First-principles data

SG4 gives CaYIr2 [#123] a lowest zone-center optical phonon frequency (negative if imaginary) of 99.98 cm^-1.
DFT (PBEsol) gives InGa5PBi5 [P3m1] a lowest zone-center optical phonon frequency (negative if imaginary) of 17.67 cm^-1.